{"compound": "Pm-3m TmAu(100) on P21 HfZrO4(001) [ferroelectric hafnia (100)]", "method": "r²SCAN+rVV10", "minimum distance across the interface d_min [Å]": 2.20, "interface dipole barrier [eV]": -0.49}
{"compound": "Pnma PtSi(101) on P212121 Ag2SiO3(010)", "method": "r²SCAN+rVV10", "minimum distance across the interface d_min [Å]": 1.68, "interface dipole barrier [eV]": -0.29}
{"compound": "Pd3S (110) [Cmcm] contact on Ba3P4 (100) [Fdd2]", "method": "r²SCAN+rVV10 with HSE06 band edges", "remark": "this method failed a lab check: a barrier's change between two metals on one substrate", "φBn [eV]": 0.53, "φBp [eV]": 0.54}
{"compound": "1L-ZrS3/Ag (111)", "method": "r²SCAN+rVV10", "work per unit area to rigidly separate the interface [J m-2]": 0.681, "interfacial separation d_int [Å]": 2.716, "work function Φ of the contact [eV]": 4.399, "sheet-induced vacuum level shift [eV]": 0.304}
{"compound": "NbRh/SiGe (001) metal-semiconductor junction", "method": "r²SCAN with HSE06 band edges", "remark": "this method failed its lab check", "φBn [eV]": 0.72, "φBp [eV]": 0.31}
{"compound": "crystalline Ti3Mg/amorphous HfO2 interface, interfacial oxygen 2 nm⁻²", "method": "r²SCAN", "remark": "a learned potential made the glass; this method failed its lab check", "metal gate effective work function [eV]": 3.545}
{"compound": "ErSi/Si (001) metal-semiconductor junction", "method": "r²SCAN", "specific interface energy γi [J m-2]": 1.04}
{"compound": "ZrAl3 (001) [I4/mmm] contact on LaInO3 (001) [Pnma]", "method": "r²SCAN+rVV10 with HSE06 band edges", "remark": "this method failed a lab check: a barrier's change between two metals on one substrate", "φBn [eV]": 0.67, "φBp [eV]": 3.68}